According to DFT (PBEsol), Ca$_2$BN$_2$I (R-3m, no. 166) (remark: without LO-TO splitting) has a highest phonon wavenumber at q = 0 (without LO–TO splitting) of 1735 cm^-1.

According to DFT (PBEsol), HgZnPb2Bi4 (I-4) (remark: without LO-TO splitting) has a highest phonon wavenumber at q = 0 (without LO–TO splitting) of 161 cm^-1.

At the DFT (PBEsol) level, HfZr$_2$Zn$_3$ (P4/mmm, no. 123) (remark: without LO-TO splitting) shows a highest phonon wavenumber at q = 0 (without LO–TO splitting) of 199 cm^-1.

At the r2SCAN meta-GGA level, GaAl$_2$N$_3$ (P3m1, no. 156) (under an applied pressure of 1.5 GPa) (remark: without LO-TO splitting) shows a highest phonon wavenumber at q = 0 (without LO–TO splitting) of 805 cm^-1.